We ran HSE06 on ordered Hf0.5Ti0.5GeO4 [I-4, #82] (remark: doubtful: it includes the strain energy of another functional's geometry) and found that its formation energy referenced to the I41/a phases of HfGeO4 and TiGeO4 is 14.27 meV atom⁻¹.